HSE06 predicts that the chromium–tin complex (Cr_i–Sn_Si) in diamond cubic elemental silicon [Fd-3m] (charge +1, spin 5/2, about C2v symmetry, nucleus: Si with 4 Si at 2.33 to 2.35 Å, 4.8 Å from the atom with the most spin, mean of 2 alike) (remark: the isotropic part lacks core polarization) has a ²⁹Si A-tensor principal component of least magnitude of -2.91 MHz, an intermediate-magnitude principal value of the ²⁹Si hyperfine tensor of -2.92 MHz and a largest-magnitude principal value of the ²⁹Si hyperfine tensor of -3.38 MHz.

HSE06 predicts that the vacancy–tin complex (V_Si–Sn_Ge) in zinc-blende Si0.5Ge0.5 (an ordered alloy, charge +1, spin 1/2, about Cs symmetry, nucleus: Si with 3 Ge at 2.39 to 2.44 Å and 1 Sn at 2.71 Å, 4.37 Å from the atom with the most spin, mean of 2 alike) (remark: sensitive to the k-mesh; rough, as it's sensitive to the k-mesh; the isotropic part lacks core polarization) has a ²⁹Si A-tensor principal component of least magnitude of -5.88 MHz, an intermediate-magnitude principal value of the ²⁹Si hyperfine tensor of -6.55 MHz and a largest-magnitude principal value of the ²⁹Si hyperfine tensor of -11.5 MHz.

HSE06 gives N on C's site next to Ti on Si's site in 4H-SiC [P63mc] (4H polytype, charge 0, spin 1/2, on the hexagonal site of C and the quasi-cubic site of Si, about Cs symmetry, nucleus: Si with 4 C at 1.83 to 1.90 Å, 3.11 Å from the atom with the most spin, mean of 2 alike) (remark: rough, as it's sensitive to the k-mesh; the isotropic part lacks core polarization) a ²⁹Si A-tensor principal component of least magnitude of -25.1 MHz, an intermediate-magnitude principal value of the ²⁹Si hyperfine tensor of -25.6 MHz and a largest-magnitude principal value of the ²⁹Si hyperfine tensor of -29.5 MHz.

HSE06 gives the silicon–oxygen complex (Si_Ga–O_P) in zinc-blende gallium monophosphide [F-43m] (charge -1, spin 1/2, about C1 symmetry, nucleus: Si with 1 O at 1.60 Å and 3 P at 2.26 to 2.36 Å, part of the defect, 3.74 Å from the atom with the most spin) (remark: this charge is never the stable one; rough, as it's sensitive to the k-mesh; the isotropic part lacks core polarization) a ²⁹Si A-tensor principal component of least magnitude of -3.91 MHz, an intermediate-magnitude principal value of the ²⁹Si hyperfine tensor of -4.21 MHz and a largest-magnitude principal value of the ²⁹Si hyperfine tensor of -4.65 MHz.

HSE06 predicts that the silicon–carbon complex (Si_Al–C_Al) in α-aluminum(III) oxide (charge +1, spin 1/2, about C3 symmetry, nucleus: Si with 6 O at 1.77 to 1.87 Å, part of the defect, 3.58 Å from the atom with the most spin) (remark: the isotropic part lacks core polarization) has a ²⁹Si A-tensor principal component of least magnitude of -0.46 MHz, an intermediate-magnitude principal value of the ²⁹Si hyperfine tensor of -0.46 MHz and a largest-magnitude principal value of the ²⁹Si hyperfine tensor of -1.22 MHz.

HSE06 predicts that a lead-for-silicon substitution in beta-trisilicon tetranitride (charge -1, spin 1/2, about Cs symmetry, nucleus: Si with 4 N at 1.70 to 1.73 Å, 5.89 Å from the atom with the most spin, mean of 2 alike) (remark: this charge is never the stable one; the isotropic part lacks core polarization) has a ²⁹Si A-tensor principal component of least magnitude of -8.98 MHz, an intermediate-magnitude principal value of the ²⁹Si hyperfine tensor of -9.04 MHz and a largest-magnitude principal value of the ²⁹Si hyperfine tensor of -10.4 MHz.

HSE06 gives the silicon–gallium complex (Si_Zr–Ga_Zr) in monoclinic zirconium(IV) oxide (charge 0, spin 1/2, about C1 symmetry, nucleus: Si with 4 O at 1.64 to 1.66 Å, part of the defect, 2.88 Å from the atom with the most spin) (remark: a lower, rearranged state exists; the isotropic part lacks core polarization) a ²⁹Si A-tensor principal component of least magnitude of 17.3 MHz, an intermediate-magnitude principal value of the ²⁹Si hyperfine tensor of 18.7 MHz and a largest-magnitude principal value of the ²⁹Si hyperfine tensor of 19.6 MHz.

HSE06 predicts that a vanadium-for-silicon substitution in sinoite (disilicon dinitride oxide) (charge 0, spin 1/2, about C1 symmetry, nucleus: Si with 1 O at 1.62 Å and 3 N at 1.72 Å, 3.03 Å from the atom with the most spin, mean of 2 alike) (remark: the isotropic part lacks core polarization) has a ²⁹Si A-tensor principal component of least magnitude of -25.8 MHz, an intermediate-magnitude principal value of the ²⁹Si hyperfine tensor of -26.2 MHz and a largest-magnitude principal value of the ²⁹Si hyperfine tensor of -31.7 MHz.